Computed values

formula; space group; system; method; result
WOCl₃; C2; transition: Néel; r²SCAN+U+rVV10 fit to orders; Curie-Weiss temperature by the fit to orders -6 K
Cs2NiPdF6; P4/mmm; transition: Néel; r²SCAN+U fit to orders; Curie-Weiss temperature by the fit to orders -672 K
VCrLiSe₃; R3̄; transition: Curie; r²SCAN+rVV10 fit to orders; Curie-Weiss temperature by the fit to orders -155 K
KBiFe2O5; P4/mmm; transition: Néel; r²SCAN+U fit to orders; "Curie-Weiss temperature by the fit to orders -1262 K; magnon bandwidth by the fit to orders 112 meV; magnon speed by the fit to orders 33.8 km/s"
Mn₉O₈Cl₂; P4̄m2; transition: Curie; r²SCAN fit to orders; Curie-Weiss temperature by the fit to orders -1642 K
Mo₂TiMgO₆; Imm2; transition: Néel; r²SCAN+U fit to orders; "Curie-Weiss temperature by the fit to orders -156 K; magnon bandwidth by the fit to orders 21 meV; magnon speed by the fit to orders 6.8 km/s"
HfCr₂MgN₄; P2/m; transition: Néel; r²SCAN fit to orders; Curie-Weiss temperature by the fit to orders -797 K
NiSr₂O₂Cl₂; I4/mmm; transition: Néel; r²SCAN+U fit to orders; "Curie-Weiss temperature by the fit to orders -436 K; magnon bandwidth by the fit to orders 88 meV; magnon speed by the fit to orders 37.7 km/s"